Calculated properties

DFT-HSE06 run on alpha-Al2O3 (space group No. 167), La–Y defect pair (La_Al–Y_Al), charge +1, spin 1/2, about C1 symmetry finished: total spin population on the Al atoms = -0.01 electrons, total spin population on the La atoms = 0.03 electrons, total spin population on the O atoms = 0.98 electrons, total spin population on the Y atoms = -0.01 electrons